Ag2CdSiTeSe3 in Cm, (001) surface | r²SCAN (remark: may be polar) | surface energy per unit area 0.75 J/m2